PBEsol at r2SCAN's lattice gives N on O's site next to Sr on Hf's site in HfZrO4 (Pc) (polar orthorhombic phase, Hf and Zr in alternate (001) planes, charge +1, at a 3-fold site of O, C1 symmetry) a ⟨d(N–O)⟩ over 2 O neighbors of the defect N of 1.458 Å.